Within r2SCAN ΔSCF on r2SCAN+rVV10 geometries, a Si atom (in SiH; bonded to H, and to 3 Mo of the surface; one of 2 alike) of the adsorbed product of the step Si2H6 → SiH3* + SiH3* on uncovered (110) face of molybdenum (θ = 0.89 nm⁻²) (remark: not checked against measurements; the product may have lower forms) is found to have a ΔBE(Si 2p3/2) vs. Si bonded to 3 H and Si in Si2H6(g) after adding Φ of the adsorbate-free surface of -2.19 eV, an initial-state contribution to the Si 2p3/2 core-level shift relative to Si bonded to 3 H and Si in gas-phase Si2H6 (work function of the adsorbate-free surface added) of 1.01 eV and a screening contribution to the Si 2p3/2 binding energy shift with respect to Si bound to 3 H and Si in gaseous Si2H6 (adsorbate-free surface work function added) of -3.20 eV.